{"formula": "CsUO2(SeO3)Cl", "sg": "#14", "case": "(010) face, outermost layer half a plane of Cs, subsurface O, Cl, 2 O, USe, O, O, O, O, USe, 2 O, Cl, O, 2 Cs and O, from the bulk band edges", "xc": "HSE06", "IP [eV]": 7.42}
{"formula": "Ag2CdSiSe3S", "sg": "Cm", "case": "N on S's site", "xc": "r²SCAN+rVV10 with HSE06 band edges", "(0/−) CTL above the VBM [eV]": 0.11, "(0/−) CTL below the CBM [eV]": 1.41}
{"formula": "Ba5Sr4In4", "sg": "#87", "case": "(100) face, outermost layer half a plane of Ba, subsurface BaSrIn", "xc": "r²SCAN", "scalar surface stress ½ Tr f (positive if tensile) [N/m]": 0.3}
{"formula": "SrSc2F8", "sg": "#12", "case": "Sc-site Zr (ZrSc)", "xc": "r²SCAN with HSE06 band edges", "remark": "further charges may be stable", "300 K emission peak width (FWHM) for capture of a VBM hole by the 0 charge state [eV]": 0.73}
{"formula": "MgBe2N2", "sg": "#164", "case": "(0001) face, outermost layer Be, subsurface N", "xc": "r²SCAN", "surface energy γ [J/m^2]": 1.46}
{"formula": "rhabdophane-type NdPO4", "case": "(21-30) face, outermost layer O (out of Nd2P2O2), subsurface NdPO3 (out of NdPO6), O, NdPO2 (out of Nd2P2O2), O, NdPO5 (out of NdPO6) and O, from the bulk band edges", "xc": "r²SCAN", "remark": "4f levels left out", "IP [eV]": 7.81}
{"formula": "Hg2P2Se6", "sg": "#15", "case": "Se-site As (AsSe), 8f site at (0.13, 0.2, 0.61), most favorable growth conditions for the defect", "xc": "r²SCAN+rVV10 with HSE06 band edges", "formation energy ΔEf with the Fermi level at the center of the bandgap [eV]": 0.67}
{"formula": "SnSe", "sg": "#42", "xc": "HSE06", "calculated single-layer band gap [eV]": 1.68}
{"formula": "BaSrCu2Se2F2", "sg": "#99", "case": "Se vacancy (VSe), at (0, 0, 0.5), Wyckoff 1a", "xc": "HSE06", "(2+/0) CTL above the VBM [eV]": 0.54, "(2+/0) CTL below the CBM [eV]": 1.99, "(0/−) CTL above the VBM [eV]": 2.38, "(0/−) CTL below the CBM [eV]": 0.15, "(−/2−) CTL above the VBM [eV]": 2.48, "(−/2−) CTL below the CBM [eV]": 0.05}
{"formula": "Li4P2O8·4H2O", "sg": "P21/c", "case": "(100) surface, ending in H over LiO", "xc": "r²SCAN", "change in distance of the outermost H atoms from the slab midplane on relaxation [Å]": 0.15}
{"formula": "AgVP2Se6", "sg": "P1", "case": "(001) surface, ending in Se over 2 Se and, on the other side, ending in 3 Se over P", "xc": "r²SCAN+rVV10", "average surface formation energy [J/m^2]": 0.15, "energy per unit area to cleave the crystal [meV/Å^2]": 18.2, "mean direction-averaged surface stress (tensile positive) [N/m]": 0.0}
{"formula": "Na3(HSO4)(SO4)", "sg": "P21/c", "case": "(010) surface, ending in half a plane of Na over O, from the bulk band edges", "xc": "r²SCAN", "IP [eV]": 5.30}
{"formula": "Na2MgCl4", "sg": "#55", "case": "(111) face, outermost layer 2 Cl, subsurface Na", "xc": "r²SCAN", "occupied surface-state energy referenced to the valence band top [eV]": 0.30, "scalar surface stress ½ Tr f (positive if tensile) [N/m]": 0.1}
{"formula": "MgAl2SiN4", "sg": "#121", "case": "neutral Si vacancy (VSi), Si-rich", "xc": "r²SCAN", "ΔEf without atomic relaxation [eV]": 12.52, "variation of the total magnetic moment [μB]": 0.0}
{"formula": "K2AlF5", "sg": "#123", "case": "(110) face, outermost layer half a plane of K, subsurface F, from the bulk band edges", "xc": "HSE06", "CBM depth below vacuum [eV]": -1.60}
{"formula": "SnTe3O8", "sg": "#206", "case": "O-site Cl (ClO), site multiplicity 48, Wyckoff letter e, coordinates 0.07 0.14 0.6", "xc": "r²SCAN with HSE06 band edges", "ZPL energy for hole capture by the -1 charge state [eV]": 3.10, "dFC (hole capture, initial charge state -1) [eV]": 0.93, "avg. phonon energy (h⁺ capture at q = -1) [meV]": 48, "Huang–Rhys factor S (lower bound, hole capture, q = -1)": 19.5, "ΔEb (classical, nonradiative hole capture, q = -1) [eV]": 1.26, "peak photon energy emitted if hole capture by the -1 charge state is radiative [eV]": 2.17}
{"formula": "rutile SnO2", "sg": "#136", "case": "pair made of Sn-site Ta and Sn-site Ga (TaSn–GaSn)", "xc": "PBE0", "complex binding energy (positive means attraction) for (Ga_Sn–Ta_Sn)^{+} from Ga_Sn^{0} + Ta_Sn^{+} [eV]": 0.20, "complex binding energy (positive means attraction) for (Ga_Sn–Ta_Sn)^{0} from Ga_Sn^{-} + Ta_Sn^{+} [eV]": 0.55}
{"formula": "zinc-blende ZnS", "sg": "#216", "case": "migration of the Ni_Zn–V_Zn pair, -2 charge state, unpaired electrons: 2", "xc": "r²SCAN", "barrier to long-range migration in three dimensions [eV]": 1.20, "highest TS energy among impurity hops [eV]": 0.90}
{"formula": "PrGaO3", "sg": "Pnma", "case": "(100) surface, ending in 2 O over Pr, from the bulk band edges", "xc": "HSE06", "remark": "4f levels left out", "CBM depth below vacuum [eV]": 2.07}
{"formula": "Sc3FeSi3", "sg": "C2/m", "case": "(001) surface, ending in ScSi over Sc", "xc": "r²SCAN", "work function Φ [eV]": 3.65}
{"formula": "Nb3VS6", "sg": "#182", "case": "Sc in dilute solid solution", "xc": "r²SCAN", "remark": "it replaces V; with a chemical potential of -2.85 eV for the replaced atom", "impurity solution energy relative to its pure element [eV]": -4.58}
{"formula": "MgHfPt6", "sg": "#123", "case": "(001) face, outermost layer 2 Pt, subsurface HfPt", "xc": "r²SCAN", "work function Φ [eV]": 4.89}
{"formula": "CuNb4C2S4", "sg": "P3m1", "xc": "r²SCAN+rVV10", "single-layer thickness (outermost atoms, center to center) [Å]": 14.65, "single-layer strain on separation from the parent crystal [%]": 0.0, "interlayer spacing in the crystal [Å]": 17.66, "nearest atom-pair distance across the interlayer gap [Å]": 3.57}
{"formula": "SrBi6O4(PO4)4", "sg": "#2", "case": "O-site Cl (ClO), 2i Wyckoff site with reduced coordinates (0.32, 0.91, 0.9)", "xc": "r²SCAN with HSE06 band edges", "ZPL energy for hole capture by the 0 charge state [eV]": 3.79, "dFC (hole capture, initial charge state 0) [eV]": 1.06, "avg. phonon energy (h⁺ capture at q = 0) [meV]": 50, "ΔEb (classical, nonradiative hole capture, q = 0) [eV]": 1.75, "peak photon energy emitted if hole capture by the 0 charge state is radiative [eV]": 2.73, "300 K emission peak width (FWHM) for capture of a VBM hole by the 0 charge state [eV]": 0.63}
{"formula": "α-quartz GeO2", "sg": "#152", "case": "interstitial P (P_i) diffusion, +5 charge state", "xc": "HSE06", "migration barrier height along [0 0 1] [eV]": 2.34}
{"formula": "Sr3Al2As4", "sg": "C2/c", "xc": "r²SCAN+rVV10 with HSE06 band edges", "p-type limit of EF − EV [eV]": -0.43, "n-type doping limit below the CBM [eV]": -0.01}
{"formula": "La4Au3Ge", "sg": "#25", "case": "(001) face, outermost layer La, subsurface Ge", "xc": "r²SCAN", "work function Φ [eV]": 2.45}
{"formula": "Hf3Co8Cu", "sg": "#160", "case": "neutral Cu vacancy (VCu), Cu-rich", "xc": "r²SCAN", "ΔEf without atomic relaxation [eV]": 1.88, "variation of the total magnetic moment [μB]": -0.6}
{"formula": "BaSi4O9", "sg": "P321", "case": "Tb on Ba's site, in the growth that favours it most", "xc": "r²SCAN with HSE06 band edges", "formation energy ΔEf with the Fermi level at the center of the bandgap [eV]": 1.74}
{"formula": "KAl2(PO4)2(OH)·4H2O", "sg": "Pba2", "case": "(010) surface, ending in O over H, O (out of OH), H (out of OH) and O, from the bulk band edges", "xc": "r²SCAN+rVV10", "IP [eV]": 7.33}
{"formula": "MgB12C2", "sg": "Imma", "case": "Mg vacancy, in the growth that favours it most", "xc": "r²SCAN with HSE06 band edges", "formation energy ΔEf with the Fermi level at the center of the bandgap [eV]": 0.43}
{"formula": "zinc-blende ZnSe", "case": "Zn self-interstitial (Zn_i), at the defect's most favorable μ limit", "xc": "r²SCAN with HSE06 band edges", "remark": "further charges may be stable", "formation energy ΔEf with the Fermi level at the center of the bandgap [eV]": 1.67}